Computed values

HSE06, with r²SCAN's spin-orbit correction predicts that Ge3MoO6 (C2/c) has a theoretical band gap in the photodiode of 2.78 eV. r²SCAN predicts that Co2Si3 (P-4c2, no. 116) has a density of 5.63 g/cm³, an energy above competing phases of 264 meV/atom, a cohesive energy of 4.86 eV/atom and a states at Fermi level of 0.50 per eV per atom.